Simulation summary

r2SCAN run on La2MgRuO6 (R-3), 99Ru Mössbauer spectrum finished: Ru IS vs. Ru metal = -0.22 mm/s, Ru Mössbauer quadrupole coupling constant e²qQ = -1.36 mm/s, V_zz at the Ru nucleus = -17.6 ×10²¹ V/m², electric field gradient asymmetry η at the ruthenium nucleus = 0.00